Crystal  Case  Theory  Remark  Nearest-neighbour distance dNN of Ir (neighbour: S), charge -4 [Å]  Displacement of Ir from the lattice site in charge state -4 [Å]
stibnite (antimony sulfide)  point defect Ir(Sb), on the 4c site with 5 S neighbours at a mean 2.70 Å  DFT-HSE06  this charge state isn't settled  2.33  0.43